Compound	Symmetry	System	Method	Remark	Result
amorphous InGaZnO4 (cooled at 3 K/ps)	-	O atom (bonded to 1 In, 1 Ga and 1 Zn; 3.80 Å from the defect) at interstitial H (charge -1; as a hydroxyl; nearest metals Zn at 2.5 Å, Zn at 2.6 Å, Ga at 2.7 Å, Zn at 2.8 Å and Ga at 3.2 Å)	DFT (r2SCAN)	not checked against measurements; a learned potential made the glass; metals trap two of the electrons, and in HSE06 such forms are almost never as stable as charge +1; includes a lasting rearrangement of the glass; without the cell's charged background, about 0.2 eV higher per unit of positive charge; with the core hole its sign may differ	O 1s binding energy shift in the initial-state approximation, relative to the O mean in the pristine film -0.34 eV; O 1s binding energy shift in the initial-state approximation, relative to the same atom without the defect 0.08 eV
amorphous oxide with a metal composition of In:Ga:Zn = 5:1:3	-	O atom (bonded to 2 In, 1 Ga and 1 Zn; 2.66 Å from the defect) at an O vacancy holding one H (charge +1; as H on metal; the missing O was bonded to 1 Ga and 2 Zn; nearest metals Ga at 1.8 Å, Zn at 2.0 Å, Zn at 2.3 Å, Zn at 2.9 Å and Zn at 3.2 Å)	LAK on r2SCAN geometries	such values missed their lab check; a learned potential made the glass; the sign means little, as η is near 1	electric quadrupole coupling constant C_Q of the O-17 nucleus -1.55 MHz
hexagonal tungsten carbide (WC)	P-6m2, no. 187	hydrogen interstitial defect, most favorable position, H surrounded by 3 W and 6 C atoms	DFT (r2SCAN)	-	Bader charge on H -0.38 e; QTAIM atomic basin volume of H 2.9 Å^3
amorphous Ga-Zn oxide (Ga:Zn = 5:1)	-	O atom (bonded to 3 Ga at 1.88 to 1.92 Å), defect-free, quenched sample 2	HSE06 on r2SCAN geometries	such values missed their lab check; a learned potential made the glass	electric quadrupole coupling constant C_Q of the O-17 nucleus 5.29 MHz